Calculated properties

PdNiF$_6$ (space group R$\bar{3}$) was studied in r2SCAN+U, where its volume per atom equals 11.7 Å³/atom.